Ce2Ni12P7 (space group P-6) / r2SCAN meta-GGA (remark: the magnetic order is undecided) / largest atomic magnetic moment 0.31 μB / μ0M 0.04 T / absolute spin polarisation at the Fermi level 9 %